Simulation summary

Ca2Ni2Al [Immm]; BEEF-vdW; volume: 20.2 Å³/atom
Li5IrO4 [C2/m, No. 12]; PBEsol; volume: 10.0 Å³/atom
NaCdF3 [R3c, No. 161]; PBEsol; volume: 14.4 Å³/atom
Ir2MnZn5 [I4/mmm, No. 139]; PBEsol; volume: 13.4 Å³/atom
N [Immm]; LDA (remark: doubtful: it relaxed to a cell whose proportions differ from the given one's by over 8%); volume: 16.2 Å³/atom
BaScLiTe3 [P21/m, No. 11]; r²SCAN; volume: 31.8 Å³/atom
Cd4HgSe2Te3 [R3m, No. 160], +2.4% [11-20] uniaxial strain; PBEsol; volume: 32.1 Å³/atom
Co2Sn3 [P-4c2, No. 116], under biaxial strain of -1% in the (001) plane; PBEsol; volume: 17.3 Å³/atom
PtNi7 [P-6m2, No. 187], under biaxial strain of +1.2% in the (0001) plane; PBEsol; volume: 11.3 Å³/atom
RbCl2 [I4/mmm], -1.5% biaxial strain in the (110) plane; r2SCAN+D3(BJ); volume: 32.7 Å³/atom
GeSSe [P63mc]; LDA; volume: 20.0 Å³/atom
Cr2Rh3 [I4/mmm, No. 139]; SevenNet-l3i5 (machine-learned potential); volume: 13.5 Å³/atom